Cd3SSe2 in P-3m1
functional: DFT (LDA)
volume: 21.1 Å³/atom

In2AlP3 in P3m1
functional: DFT (r2SCAN)
elastic constant C33: 145.7 GPa
elastic constant C44: 34.24 GPa
Poisson's ratio (Hill average): 0.276
Vickers hardness (empirical estimate): 5.913 GPa
longitudinal speed of sound in a polycrystal: 5.587 km/s
transverse speed of sound in a polycrystal: 3.110 km/s